Calculated properties

free-standing Hf0.5Zr0.5O2 slab (parent phase: monoclinic P21/c, orientation: (001), cation layers: 6), Hf and Zr in alternate planes, 2×1 cell, bare, doped with 1 La for Hf and 1 F for O per 53 Å² cell, dopants in the middle layers / LDA on r2SCAN+rVV10 geometries (remark: not checked against measurements) / E_sol(La), hexagonal La2O3 and HF consumed, monoclinic HfO2 and H2O released -0.716 eV per La
Pca2_1 ZrO2 (010) slab in vacuum (6 cation layers), c-polar, 2×1 surface cell (54 Å²), clean faces, 1 La_Zr + 1 H_i, both at the outermost cation layer / one-shot HSE06 on r2SCAN+rVV10 orbitals and geometries (remark: not checked against measurements) / E_sol (from H2O and hexagonal La2O3, releasing m-ZrO2) -1.929 eV per La